Simulation summary

When monoclinic W₉TeO₃₀ (#4) is calculated with HSE06, the net moment is 0.00 μB/atom.
When tetragonal AgPH₂ (#97) is calculated with r2SCAN, the energy of formation is 0.03 eV/atom.
When cubic HfGe (#225) (compare: mixture) is calculated with RPBE against the same mixture relaxed again, the energy in RPBE above the mixture of its competing phases is 46 meV per atom.
We ran HSE06 on orthorhombic BaSr₃(O₂)₄ (#65) and found that its calculated least direct gap is 4.33 eV.
We ran r2SCAN+rVV10 on orthorhombic Rb₂NaInAs₂ (#72) and found that its energy of formation is -0.66 eV/atom.
When SrAu2SiS4 (I222) is calculated with r2SCAN, the bulk modulus is 31 GPa.
We ran r2SCAN on rhombohedral MnCu₃P₂ (#166) and found that its volume is 15.0 Å³/atom.
We ran r2SCAN+rVV10 on MgAl2Te4 (R-3m) and found that its net moment is 0.00 μB/atom.
We ran r2SCAN on the (100) face of Cr23C6-type Fe₂₃B₆ (#225) and found that its work function is 4.37 eV.
We ran r2SCAN+rVV10 on V4S7 (C2/m) (remark: the magnetic order is undecided) and found that its net moment is 0.61 μB/atom.
We ran HSE06 on rhombohedral TlLaSe₂ (#166) and found that its calculated least direct gap is 2.72 eV and its calculated band gap with spin-orbit coupling is 2.17 eV.
When the (110) surface of ScFe4P2 (P42/mnm) is calculated with r2SCAN, the surface energy is 1.76 J/m2.
When orthorhombic ZrFeSi₂ (#55) is calculated with r2SCAN, the net moment is 0.00 μB/atom.
We ran r2SCAN+rVV10 on rhombohedral Na₁₆Hg₃Te₈ (#160) and found that its bulk modulus is 21 GPa.
We ran r2SCAN on rhombohedral CsK₃LaBi₃S₈ (#166) and found that its volume is 29.0 Å³/atom.
We ran r2SCAN+rVV10 on hexagonal CsZr₄N₅ (#194) and found that its bulk modulus is 169 GPa.
We ran r2SCAN on type-I clathrate germanium and found that its density is 4.68 g/cm³, its energy above competing phases is 54 meV/atom and its cohesive energy is 3.83 eV/atom. Experimentally, Ge (Fd-3m) has a cohesive energy of 3.87 eV per atom. Experimentally, Ge (α, Fd-3m) has a density of 5.32 g/cm³.
We ran r2SCAN+rVV10 on Nb2WO8 (P21/m) and found that its shear modulus is 60 GPa and its Young's modulus is 162 GPa.
We ran LDA on tetragonal Zr₄MoGe₃ (#140) and found that its energy of formation is -0.78 eV/atom.
When orthorhombic ZnSnTeO₆ (#60) is calculated with HSE06, the net moment is 0.00 μB/atom.
When trigonal Mn₂Ru₃Sn (#164) is calculated with r2SCAN, the energy of formation is -0.15 eV/atom.
When the (100) face of orthorhombic MnTi₄GeO₁₂ (#65) (on: anion) is calculated with r2SCAN+U, the adsorption energy of H on an anion is -2.85 eV.
When MgIn2Se4 (Imma) is calculated with r2SCAN, the electronic permittivity by r2SCAN is 8.10.
When monoclinic Pb₂ZrTcO₆ (#14) is calculated with r2SCAN, the bulk modulus is 177 GPa.
When Hf2Zr4Pb3C4 (P-6m2) is calculated with r2SCAN, the volume is 17.7 Å³/atom.
We ran r2SCAN on cubic TmRu (#221) and found that its energy of formation is -0.48 eV/atom.
When hexagonal Ba₂LaIn₄B₄N₄ (#187) is calculated with PBEsol, quasi-harmonic to first order, the mean linear thermal expansion at 300 K by PBEsol is 14.2 10⁻⁶/K, the mean Grüneisen parameter at 300 K by PBEsol is 1.31, the thermal pressure coefficient at 300 K by PBEsol is 1.87 MPa/K, the thermal expansion along a at 300 K by PBEsol is -0.7 10⁻⁶/K, the thermal expansion along b at 300 K by PBEsol is -0.7 10⁻⁶/K and the thermal expansion along c at 300 K by PBEsol is 43.9 10⁻⁶/K.
We ran r2SCAN on antifluorite dilithium oxide and found that its density is 2.08 g/cm³ and its cohesive energy is 3.98 eV/atom. Experimentally, it has a density of 2.013 g/cm³ (given as specific gravity) and a cohesive energy of 279 kcal/mol (298 K).
We ran r2SCAN on the (101) face of orthorhombic HfZnGa₅P₇ (#21) (remark: on (101), C next to Hf, H to Hf and P) and found that its barrier to splitting gaseous CH4 in r2SCAN is 0.49 eV, its barrier to splitting adsorbed CH4 in r2SCAN is 1.13 eV and its transition-state energy for splitting CH4 in r2SCAN is 0.49 eV.
We ran r2SCAN on rhombohedral V₄Os (#166) and found that its bulk modulus is 246 GPa.
When the (10-11) face of trigonal SrZn₂F₆ (#162) is calculated with r2SCAN, the surface energy is 0.52 J/m2.
We ran r2SCAN on tetragonal barium dicarbide (#139) and found that its volume is 23.1 Å³/atom.